Calculated properties

1. SnBa₂O₂Se₂ [P2₁/m, monoclinic]: SevenNet-0 (machine-learned potential) formation energy -1.83 eV/atom